{"compound": "LaMoO4", "space_group": "Cmcm", "method": "r²SCAN+U", "energy separation to the next valence band of the same spin [eV]": 0.10}
{"compound": "C16H20MnN10O4S2", "space_group": "P-1", "method": "r²SCAN+rVV10", "energy separation to the next valence band of the same spin [eV]": 0.30, "magnitude of the VBM offset between spin channels [eV]": 1.18}
{"compound": "Fr2KEuF6", "space_group": "Fm-3m", "method": "r2SCAN", "energy separation to the next valence band of the same spin [eV]": 0.00, "magnitude of the VBM offset between spin channels [eV]": 2.06}
{"compound": "Mn2Ti3Nb(PO4)6", "space_group": "R3", "method": "r²SCAN+U", "energy separation to the next valence band of the same spin [eV]": 0.02}
{"compound": "mackinawite (iron(II) sulfide)", "space_group": "P4/nmm", "method": "r²SCAN+rVV10", "energy separation to the next valence band of the same spin [eV]": 0.52}
{"compound": "K3Ca2US6", "space_group": "C2/m", "method": "r²SCAN+rVV10", "energy separation to the next valence band of the same spin [eV]": 0.67, "magnitude of the VBM offset between spin channels [eV]": 0.72}
{"compound": "NaTl2USe4", "space_group": "P2/m", "method": "r²SCAN+rVV10", "energy separation to the next valence band of the same spin [eV]": 0.41}
{"compound": "Fe2V3O8", "space_group": "Cmc21", "method": "r²SCAN+U", "energy separation to the next valence band of the same spin [eV]": 0.02}
{"compound": "WICl3", "space_group": "C2/c", "method": "r²SCAN+U+rVV10", "energy separation to the next valence band of the same spin [eV]": 0.13}
{"compound": "Cs2TaI4Br2", "space_group": "C2/m", "method": "r²SCAN+rVV10", "energy separation to the next valence band of the same spin [eV]": 1.17}
{"compound": "Li2MgPuS4", "space_group": "P2/m", "method": "r2SCAN", "energy separation to the next valence band of the same spin [eV]": 0.05}
{"compound": "Rb2CaMnCl6", "space_group": "Fm-3m", "method": "r²SCAN+U+rVV10", "energy separation to the next valence band of the same spin [eV]": 0.00}